Simulation summary

## tetragonal Fe₂PtNi₉ [P4/mmm], biaxially strained by +1% in the (001) plane
GGA-PBE results
magnetic moment: 0.94 μB per atom

## monoclinic Ca₂ZnGe₃H₂ [Pm], biaxially strained by +0.8% in the (100) plane
GGA-PBE results
longest distance from Zn to its first shell of neighbours: 1.750 Å
strain normal to the (100) plane: -0.545 %

## orthorhombic InBeN [Cmce]
GGA-PBEsol results
remark: without LO-TO splitting
highest zone-center phonon: 1038 cm⁻¹

## tetragonal Li₄AsH [I4₁/a], uniaxial ε_[001] = -2.25%, ε⊥ = 0
HSE06@PBE results
computed band gap: 1.52 eV